| compound | symmetry | method | result |
|---|---|---|---|
| Ca2PtN2 (calcium platinum nitride) | I4/mmm, #139 | r²SCAN | √⟨u²⟩ per Cartesian component for Ca at 298 K 0.079 angstrom; √⟨u²⟩ per Cartesian component for Pt at 298 K 0.076 angstrom; √⟨u²⟩ per Cartesian component for N at 298 K 0.084 angstrom |
| perovskite LaRhO3 | - | r²SCAN | √⟨u²⟩ per Cartesian component for La at 298 K 0.073 angstrom; √⟨u²⟩ per Cartesian component for Rh at 298 K 0.057 angstrom; √⟨u²⟩ per Cartesian component for O at 298 K 0.083 angstrom |
| Y2Ag2Te3Se | Cm | r2SCAN+rVV10 | √⟨u²⟩ per Cartesian component for Ag at 298 K 0.167 angstrom; √⟨u²⟩ per Cartesian component for Y at 298 K 0.107 angstrom; √⟨u²⟩ per Cartesian component for Te at 298 K 0.110 angstrom; √⟨u²⟩ per Cartesian component for Se at 298 K 0.112 angstrom |
| Ga2S3 (gallium sulfide) | I41md, #109 | r2SCAN+rVV10 | √⟨u²⟩ per Cartesian component for Ga at 298 K 0.109 angstrom; √⟨u²⟩ per Cartesian component for S at 298 K 0.123 angstrom |
| AgIrCl2F4 | C2/m, #12 | r²SCAN | √⟨u²⟩ per Cartesian component for Ag at 298 K 0.157 angstrom; √⟨u²⟩ per Cartesian component for Ir at 298 K 0.120 angstrom; √⟨u²⟩ per Cartesian component for Cl at 298 K 0.146 angstrom; √⟨u²⟩ per Cartesian component for F at 298 K 0.172 angstrom |
| Co5RhO8 (cobalt rhodium oxide) | R-3m, #166 | r2SCAN+U | √⟨u²⟩ per Cartesian component for Co at 298 K 0.057 angstrom; √⟨u²⟩ per Cartesian component for Rh at 298 K 0.050 angstrom; √⟨u²⟩ per Cartesian component for O at 298 K 0.064 angstrom |
| K2BiScTe4 | P2/m | r2SCAN+rVV10 | √⟨u²⟩ per Cartesian component for K at 298 K 0.144 angstrom; √⟨u²⟩ per Cartesian component for Bi at 298 K 0.115 angstrom; √⟨u²⟩ per Cartesian component for Sc at 298 K 0.113 angstrom; √⟨u²⟩ per Cartesian component for Te at 298 K 0.108 angstrom |
| BaCu2Se2 | Pnma | r²SCAN | √⟨u²⟩ per Cartesian component for Ba at 298 K 0.099 angstrom; √⟨u²⟩ per Cartesian component for Cu at 298 K 0.133 angstrom; √⟨u²⟩ per Cartesian component for Se at 298 K 0.094 angstrom |
| CrB-type YGe | - | r²SCAN | √⟨u²⟩ per Cartesian component for Y at 298 K 0.074 angstrom; √⟨u²⟩ per Cartesian component for Ge at 298 K 0.081 angstrom |
| Ba2SnSe3F2 | Pnma | r2SCAN+rVV10 | √⟨u²⟩ per Cartesian component for Ba at 298 K 0.098 angstrom; √⟨u²⟩ per Cartesian component for Sn at 298 K 0.103 angstrom; √⟨u²⟩ per Cartesian component for Se at 298 K 0.111 angstrom; √⟨u²⟩ per Cartesian component for F at 298 K 0.115 angstrom |
| FePt2O6 (iron platinum oxide) | P-31m, #162 | r²SCAN | √⟨u²⟩ per Cartesian component for Fe at 298 K 0.075 angstrom; √⟨u²⟩ per Cartesian component for Pt at 298 K 0.053 angstrom; √⟨u²⟩ per Cartesian component for O at 298 K 0.073 angstrom |
| SrNb2O4 (strontium niobium oxide) | Pbcm, #57 | r²SCAN | √⟨u²⟩ per Cartesian component for Sr at 298 K 0.075 angstrom; √⟨u²⟩ per Cartesian component for Nb at 298 K 0.049 angstrom; √⟨u²⟩ per Cartesian component for O at 298 K 0.067 angstrom |
| Y3BiS6 (yttrium bismuth sulfide) | R-3, #148 | r2SCAN+rVV10 | √⟨u²⟩ per Cartesian component for Y at 298 K 0.097 angstrom; √⟨u²⟩ per Cartesian component for Bi at 298 K 0.101 angstrom; √⟨u²⟩ per Cartesian component for S at 298 K 0.106 angstrom |
| Sr6CoRu2O12 (strontium cobalt ruthenium oxide) | C2/m, #12 | r2SCAN+U | √⟨u²⟩ per Cartesian component for Sr at 298 K 0.082 angstrom; √⟨u²⟩ per Cartesian component for Co at 298 K 0.065 angstrom; √⟨u²⟩ per Cartesian component for Ru at 298 K 0.056 angstrom; √⟨u²⟩ per Cartesian component for O at 298 K 0.094 angstrom |
| dwornikite (NiSO4·H2O) | - | r2SCAN+U | √⟨u²⟩ per Cartesian component for Ni at 298 K 0.079 angstrom; √⟨u²⟩ per Cartesian component for H at 298 K 0.153 angstrom; √⟨u²⟩ per Cartesian component for S at 298 K 0.075 angstrom; √⟨u²⟩ per Cartesian component for O at 298 K 0.101 angstrom |
| CuAlZrS4 (copper aluminum zirconium sulfide) | Imma, #74 | r²SCAN | √⟨u²⟩ per Cartesian component for Cu at 298 K 0.110 angstrom; √⟨u²⟩ per Cartesian component for Al at 298 K 0.099 angstrom; √⟨u²⟩ per Cartesian component for Zr at 298 K 0.105 angstrom; √⟨u²⟩ per Cartesian component for S at 298 K 0.088 angstrom |
| LiSCN | Pnma, #62 | r2SCAN+rVV10 | √⟨u²⟩ per Cartesian component for Li at 298 K 0.165 angstrom; √⟨u²⟩ per Cartesian component for C at 298 K 0.121 angstrom; √⟨u²⟩ per Cartesian component for N at 298 K 0.146 angstrom; √⟨u²⟩ per Cartesian component for S at 298 K 0.132 angstrom |
| Sr2MnTiO6 | P4/mmm | r2SCAN+U | √⟨u²⟩ per Cartesian component for Sr at 298 K 0.074 angstrom; √⟨u²⟩ per Cartesian component for Mn at 298 K 0.051 angstrom; √⟨u²⟩ per Cartesian component for Ti at 298 K 0.057 angstrom; √⟨u²⟩ per Cartesian component for O at 298 K 0.084 angstrom |
| Rb2PdH4 | P42/mnm | r²SCAN | √⟨u²⟩ per Cartesian component for Rb at 298 K 0.175 angstrom; √⟨u²⟩ per Cartesian component for Pd at 298 K 0.149 angstrom; √⟨u²⟩ per Cartesian component for H at 298 K 0.220 angstrom |
| NdCrOS2 | C2/m, #12 | r²SCAN | √⟨u²⟩ per Cartesian component for Nd at 298 K 0.071 angstrom; √⟨u²⟩ per Cartesian component for Cr at 298 K 0.068 angstrom; √⟨u²⟩ per Cartesian component for O at 298 K 0.074 angstrom; √⟨u²⟩ per Cartesian component for S at 298 K 0.075 angstrom |
| rhombohedral perovskite LaCuO3 | - | r²SCAN | √⟨u²⟩ per Cartesian component for La at 298 K 0.072 angstrom; √⟨u²⟩ per Cartesian component for Cu at 298 K 0.056 angstrom; √⟨u²⟩ per Cartesian component for O at 298 K 0.090 angstrom |
| K2Cu2ThS4 | C2/m | r²SCAN | √⟨u²⟩ per Cartesian component for K at 298 K 0.135 angstrom; √⟨u²⟩ per Cartesian component for Cu at 298 K 0.129 angstrom; √⟨u²⟩ per Cartesian component for Th at 298 K 0.084 angstrom; √⟨u²⟩ per Cartesian component for S at 298 K 0.100 angstrom |
| Ba7CaIr2O12 (barium calcium iridium oxide) | R32, #155 | r²SCAN | √⟨u²⟩ per Cartesian component for Ba at 298 K 0.086 angstrom; √⟨u²⟩ per Cartesian component for Ca at 298 K 0.081 angstrom; √⟨u²⟩ per Cartesian component for Ir at 298 K 0.063 angstrom; √⟨u²⟩ per Cartesian component for O at 298 K 0.092 angstrom |
| Sr2FeF7 (strontium iron fluoride) | P21/c, #14 | r2SCAN+U | √⟨u²⟩ per Cartesian component for Sr at 298 K 0.087 angstrom; √⟨u²⟩ per Cartesian component for Fe at 298 K 0.077 angstrom; √⟨u²⟩ per Cartesian component for F at 298 K 0.110 angstrom |
| BaNi2V2O8 (barium nickel vanadium oxide) | R-3, #148 | r2SCAN+U | √⟨u²⟩ per Cartesian component for Ba at 298 K 0.101 angstrom; √⟨u²⟩ per Cartesian component for Ni at 298 K 0.074 angstrom; √⟨u²⟩ per Cartesian component for V at 298 K 0.069 angstrom; √⟨u²⟩ per Cartesian component for O at 298 K 0.091 angstrom |
| RbPd2F5 | Imma | r²SCAN | √⟨u²⟩ per Cartesian component for Rb at 298 K 0.166 angstrom; √⟨u²⟩ per Cartesian component for Pd at 298 K 0.108 angstrom; √⟨u²⟩ per Cartesian component for F at 298 K 0.152 angstrom |
| Ba2Cu2GaF12 (barium copper gallium fluoride) | P-1, #2 | r²SCAN | √⟨u²⟩ per Cartesian component for Ba at 298 K 0.101 angstrom; √⟨u²⟩ per Cartesian component for Cu at 298 K 0.084 angstrom; √⟨u²⟩ per Cartesian component for Ga at 298 K 0.082 angstrom; √⟨u²⟩ per Cartesian component for F at 298 K 0.112 angstrom |
| SrAu2P4 (strontium gold phosphide) | Fddd, #70 | r²SCAN | √⟨u²⟩ per Cartesian component for Sr at 298 K 0.147 angstrom; √⟨u²⟩ per Cartesian component for Au at 298 K 0.118 angstrom; √⟨u²⟩ per Cartesian component for P at 298 K 0.116 angstrom |
| Ag3PSe4 | Pmn21, #31 | r²SCAN | √⟨u²⟩ per Cartesian component for Ag at 298 K 0.196 angstrom; √⟨u²⟩ per Cartesian component for P at 298 K 0.116 angstrom; √⟨u²⟩ per Cartesian component for Se at 298 K 0.146 angstrom |
| Li2O2 | P-6m2 | r²SCAN | √⟨u²⟩ per Cartesian component for Li at 298 K 0.115 angstrom; √⟨u²⟩ per Cartesian component for O at 298 K 0.095 angstrom |
| SrCrF4 | I4/mcm | r2SCAN+U | √⟨u²⟩ per Cartesian component for Sr at 298 K 0.088 angstrom; √⟨u²⟩ per Cartesian component for Cr at 298 K 0.096 angstrom; √⟨u²⟩ per Cartesian component for F at 298 K 0.122 angstrom |
| HgAsP | R3m, #160 | r2SCAN+rVV10 | √⟨u²⟩ per Cartesian component for Hg at 298 K 0.263 angstrom; √⟨u²⟩ per Cartesian component for As at 298 K 0.131 angstrom; √⟨u²⟩ per Cartesian component for P at 298 K 0.132 angstrom |